PBEsol run on Ti₂NbCN₂ (Immm, orthorhombic) finished: lattice parameter a = 3.030 angstrom, cell parameter along the b axis = 4.297 angstrom, lattice parameter c = 9.130 angstrom
PBEsol run on tetrataenite (NiFe), (110) facet, 10.7 Å thin film finished: maximum local spin moment = 2.994 μB
PBE run on L12 Pd₃Au (remark: doubtful) finished: near-Fermi-level density of states (DOS, window half-width ≈ 0.4 eV) = 1.187 states/eV per atom
PBE run on InGa₂N₃ (I4̄m2, tetragonal), neutral In monovacancy (VIn), supercell size: 30 atoms finished: total spin magnetic moment of the cell = 3 μB, maximum local spin moment = 0.670 μB
WC run on CaPbTe2 (P4/mmm), neutral Pb-on-Ca antisite, 32-atom cell finished: theoretical HOMO-LUMO energy gap ΔE_HL = 1.029 eV
r2SCAN run on Zr₂AlC MAX phase, neutral C monovacancy (VC), 32 atoms per supercell, pure elements as reference finished: formation energy = 3.22 eV
LDA run on titanium(III) oxychloride (Pmmn, orthorhombic), nanosheet, 1L finished: work function Φ = 5.38 eV
PBEsol run on (101) Li₂PdH₄ surface (I4/mmm, tetragonal), 7.4 Å thin film finished: E_vac − E_CBM = 3.72 eV
LDA run on PbSnS₂ (Amm2, orthorhombic), neutral antisite S on the Pb sublattice (SPb), supercell size: 24 atoms (remark: doubtful: the moment doesn't fit the electron count, so bands are partly filled on this k-mesh) finished: theoretical HOMO-LUMO energy gap ΔE_HL = 0.000 eV
GLLB-SC run on Bi₄Sb₄S₆Te₃Se₃ (Pm, monoclinic) finished: electron band mass = 0.23 m_0
PBE run on (0001) alpha-quartz germanium dioxide surface (P3₁21, trigonal), 11.6 Å thin film finished: IP = 8.30 eV
LDA run on marshite (copper(I) iodide), neutral I monovacancy (VI), 32-atom cell, Cu-rich growth conditions finished: formation energy = 2.24 eV